Crystal	Symmetry	System	Functional	Remark	Result
V_O near the a-HfO2/a-InGa3Zn2O8 interface	-	6.3 Å into the amorphous InGa3Zn2O8 from interface 1, total charge +2, reaction: H in the O vacancy + H on a nearby anion → the vacancy + H2	r2SCAN	one path at one site in one model; the H2 is bound to the site; a doubtful saddle; the end was held apart, and is no minimum; no saddle lies above both ends; not checked against measurements	reverse barrier 0.00 eV
single Al atom on freestanding 1T-PtS2 monolayer with one S vacancy in the top S layer	-	-	RPBE on r2SCAN+rVV10 geometries	the same calculation in r2SCAN+rVV10 missed its lab check; may not be converged	energy relative to the free atom (at the transition state for passing through) -1.01 eV; energy relative to an adatom on the pristine sheet (at the transition state for passing through) 0.27 eV
Y11Ni4In9	Cmmm	r2SCAN structure, axes c < a < b	HSE06	-	ballistic conductance per area (across the (111) plane) 0.372 ×10¹⁵ S/m²
surface step CCHCH2CHCCH2CH2CHO* + O* → CCHCH2CHCCH2CH2CO* + OH* on the (111) face of iridium	-	-	optB88-vdW//rev-vdW-DF2	not checked against measurements	reaction energy (each species adsorbed separately) -0.52 eV
a-HfO2 with OH coverage of 6.7 nm⁻²	-	surface Hf atom (bonded to 6 O, and to O of the adsorbate; 3.0 Å below the adsorbate-free surface's top heavy atom) beside intact adsorbed H2O, coverage 0.84 × 10¹⁴ cm⁻²	HSE06 ΔSCF on r2SCAN+rVV10 geometries	its lab check passed, but had no case like this; one small patch, and a learned potential made the glass; its calibration, in a metal, may not carry over; less sure for a transition metal in a compound	core-level Hf 4f7/2 binding energy (from the vacuum level of the adsorbate-free surface, calibrated to one measured line) 20.90 eV
the gas-phase dissociative electron attachment e⁻ + SnH2Me2 → SnHMe2⁻ + H	-	-	r2SCAN-D4//ωB97X-D3(BJ)	not checked against measurements	thermochemical threshold energy at 0 K 1.55 eV
TMIn adsorbed on the clean Al(111) surface	-	associative (non-dissociative) adsorption at 0.91 nm⁻²	r2SCAN+rVV10	at best metastable, as a reacted form is lower in r2SCAN+rVV10	work function change on adsorption 0.14 eV
amorphous SiO2 with 4.1 OH per nm² plus the O-MoOF3* groups left by O-H* + MoOF4 → O-MoOF3* + HF	-	reaction MoOF3* + H2 → MoHF3(OH)*, 1.45 nm² slab cell, gas phase at 10 Pa	transition-state theory on r2SCAN+rVV10	not checked against measurements; one patch of a glass that a learned potential made; the product can fall back, so it assumes a further step that takes 1 s; the slab has a lower form; with estimated vibrations	log10 of the net rate per site in s⁻¹, ignoring competing reactions (150 °C) -27.1; log10 of the net rate per site in s⁻¹, ignoring competing reactions (250 °C) -24.1; log10 of the net rate per site in s⁻¹, ignoring competing reactions (350 °C) -22.1; log10 of the net rate per site in s⁻¹, ignoring competing reactions (450 °C) -20.7
SiHI* dissociation to SiH* + I* on Ni-terminated δ-Ni2Si(100) (cell axes ordered b < a < c)	-	-	harmonic transition-state theory on rev-vdW-DF2	this method missed its lab check on barriers	log10 of the forward rate constant in s⁻¹ (200 °C) 8.7; log10 of the forward rate constant in s⁻¹ (300 °C) 9.4; log10 of the forward rate constant in s⁻¹ (400 °C) 9.8; log10 of the backward rate constant in s⁻¹ (300 °C, per site at unit coverages) 6.3
•N=Si2 center near the interface of Si3N4 on Si(001)	-	3.1 Å into the amorphous Si3N4 from interface 1, total charge 0, reaction: N• + H2 → N-H + H	r2SCAN+rVV10	one path at one site in one model; the products have a lower arrangement; not checked against measurements	reverse barrier 0.53 eV
adsorbed NH2 on the Al-terminated (001) surface of θ-CuAl2	-	1.46 nm² of surface per periodic cell	optB88-vdW//rev-vdW-DF2	not checked against measurements; the surface itself rearranges; may be far too high, as forms that rebuild the surface were set aside	mean formation energy per adsorbate (13.0 per nm², against NH3(g) and H2(g)) -0.83 eV
a shorted capacitor of wurtzite Al0.67Sc0.33N (0001) between Mo(110) electrodes	-	8 cation planes thick, ordered alloy with zigzag chains of the rarer cation, bcc Mo strained to fit the film, abrupt single-domain model, with 1 N added for each outermost cation at its top interface, polarized toward the top interface	TASK on r2SCAN+rVV10 geometries	not checked against measurements	shift of the top interface's electron barrier from the stoichiometric interface's 0.72 eV
gas-phase reaction ReO3(NH2) → ReO3 + NH2	-	-	r2SCAN-D4//PBE0-D3(BJ)	not checked against measurements	bond dissociation enthalpy at 298 K 387.0 kJ/mol
H abstraction from NH3* forming NH2* and H* on Ru(0001) functionalized with 1.9 acac per nm²	-	1.59 nm² cell, acac: acetylacetonate	harmonic transition-state theory on rev-vdW-DF2	this method missed its lab check on clean surfaces' barriers; the barrier may be too high, as the path starts above the reactants' lowest state; any barrier to entering the layer is left out	log10 of the reaction probability per collision from the gas (300 °C, if the layer doesn't block it) -2.9
gaseous Ta(NtBu)	-	name: (tert-butylimido)tantalum	binary-encounter-Bethe (BEB) theory on Hartree-Fock orbitals with an ωB97M-V threshold	not checked against measurements; its ionization threshold is unsure; Hartree-Fock's electronic state may differ from DFT's	total electron-impact ionization cross section at 8 eV 0.345 Å²; total electron-impact ionization cross section at 10 eV 1.27 Å²; total electron-impact ionization cross section at 12 eV 2.49 Å²; total electron-impact ionization cross section at 15 eV 4.52 Å²; total electron-impact ionization cross section at 20 eV 8.50 Å²; total electron-impact ionization cross section at 30 eV 13.8 Å²
cobalt disilicide	Fm-3m	Mn at the Co position (Mn_Co)	PBEsol	not checked against measurements	formation energy relative to that of Mn's most stable site (extreme Co-rich limit, where a native defect costs no energy) 1.33 eV; formation energy relative to that of Mn's most stable site (extreme Si-rich limit, where a native defect costs no energy) 0.47 eV; formation energy relative to that of Mn's most stable site (chemical potentials midway between their two extremes) 0.90 eV
amorphous InGaZnO_x (In/Ga/Zn molar ratio 1/3/2)	-	O atom (bonded to 2 Ga and 1 Zn; 3.38 Å from the defect) at interstitial H (charge -1; as a hydroxyl; nearest metals Ga at 2.5 Å, Zn at 2.5 Å, Ga at 2.6 Å, In at 3.0 Å and Zn at 3.4 Å)	r2SCAN	not checked against measurements; a learned potential made the glass; metals trap two of the electrons, and in HSE06 such forms are almost never as stable as charge +1; without the cell's charged background, about 0.2 eV higher per unit of positive charge; with the core hole its sign may differ	initial-state O 1s binding-energy shift (relative to its element's mean in the defect-free film) -0.20 eV; initial-state O 1s binding-energy shift (relative to the same atom without the defect) -0.37 eV
vitreous Hf2Si2O5N2	-	reaction Si-N + HF → Si-F + H-N of one molecule with one Si-N bond, one representative 1.7 Å bond, attacked Si coordinated by 2 O and 2 N, leaving N by 3 Si at 122° and 123° to that bond	r2SCAN+rVV10	not checked against measurements; a learned potential made the glass; other bonds change too; the search is unsure in glasses with a metal	energy of the molecule beside the bond before it reacts (relative to the free gas and the empty glass) -0.89 eV
amorphous Al2O3 with 7.2 F per nm²	-	surface Al atom (bonded to 3 O and F, and to Cl of the adsorbate; 3.0 Å below the adsorbate-free surface's top heavy atom) beside reacted HfCl4 (split into Cl3Hf (on F and O) and Cl (on Al)), coverage 0.90 per nm²	r2SCAN on r2SCAN+rVV10 geometries	one small patch, and a learned potential made the glass; the surface is metastable, as it has a lower form; other products may be lower	Bader charge of Al (ground state) 2.49 e; Bader charge of Al (with the core hole, counting its charge) 2.90 e
dissociative ionization of gaseous WF4(OH) into WF3(OH) + F⁺ + 2 e⁻ by electron impact	-	-	PBE0-D3(BJ)//ωB97X-D3(BJ)	not checked against measurements	thermochemical threshold energy at 0 K 22.31 eV
isolated neutral Cl–Ag atom pair	-	lowest-energy state found, ratio of the interatomic potential to the unscreened nuclear repulsion	scalar-relativistic r2SCAN	not checked against measurements	screening function (0.6 Å apart) 0.0438; screening function (0.7 Å apart) 0.0308; screening function (0.8 Å apart) 0.0208; screening function (0.9 Å apart) 0.0140; screening function (1 Å apart) 0.00957; screening function (1.1 Å apart) 0.00663
surface-bound B atom on the Si-terminated TaSi2(10-12) slab	-	1.0 boron atoms per square nanometre, energetically most favourable site	rev-vdW-DF2	-	largest displacement of a host atom 0.40 Å; strain energy of the host lattice 0.95 eV
titanium mononitride	Fm-3m	(331) face, unreconstructed, vicinal to N-terminated (111), second most stable step-edge termination (PBEsol, mid-range chemical potentials), lowest-coordinated atom 2-fold N, excess of 0.33 N atoms per period relative to bulk plus terraces	PBEsol	not checked against measurements; may include a rearrangement that the flat terrace's cell can't make	surface energy (chemical potentials midway between the pure elements' limits) 5.44 J/m²
gaseous SnCl2(thf)	-	name: dichloro(tetrahydrofuran)tin	ωB97M-V//ωB97X-D3(BJ)	-	Cl 3p share of the orbital emptied by vertical ionization 42 %; Sn 5s share of the orbital emptied by vertical ionization 31 %; Sn 5p share of the orbital emptied by vertical ionization 22 %; root-mean-square radius of the orbital emptied by vertical ionization 2.1 Å